Computed values

| Crystal | Case | Functional | Remark | Result |
|---|---|---|---|---|
| bare Ru(0001) slab | surface Ru atom (bonded to 9 Ru, and to Cl of the adsorbate; level with the adsorbate-free surface's top heavy atom; one of 6 alike) beside the adsorbed product of the step TiCl3* → TiCl2* + Cl* (earlier: TiCl4 dissociates at its bond to Cl), 0.99 nm⁻² coverage | r²SCAN on r²SCAN+rVV10 geometries | the product may have lower forms | Q_Bader of Ru (ground state) 0.10 e; final-state Bader charge of Ru, including the core-hole charge -0.19 e; full span of initial-state Ru 3d5/2 XPS shifts within the set of like atoms (highest − lowest) 0.08 eV |
| pristine RuAl(110) | surface Ru atom (bonded to 6 Al and 4 Ru, and to C and Ru of the adsorbate; 0.1 Å above the adsorbate-free surface's top heavy atom) beside reacted RuCp2 (split into C10H9Ru (on Al and Ru) and H (on Ru)), 1.00 nm⁻² coverage | r²SCAN on r²SCAN+rVV10 geometries | other products may be lower | Q_Bader of Ru (ground state) -1.48 e; final-state Bader charge of Ru, including the core-hole charge -1.34 e |